Simulation summary

Crystal  Space group  Case  measured  Method  Remark  Result
Y2FeCoGe4  P1, triclinic  -  -  HSE06 hybrid DFT  doubtful: it includes the strain energy of another functional's geometry  E − E(Amm2 ordering) -24.65 meV atom⁻¹
V3Co2  C2/c, monoclinic  -  -  GGA-PBEsol  -  mean atomic volume 11.7 Å3/atom
Cr3In  Pm-3n, cubic  -  -  GGA-PBEsol  -  DOS within ~0.2 eV of E_F 0.851 states/eV per atom
TaS2  Fmm2, orthorhombic  Cmm2 starting geometry  TaS2 (hexagonal): formation enthalpy -354 kJ/mol (298 K)  r2SCAN+D3(BJ)  -  ΔH_f -1.27 eV atom⁻¹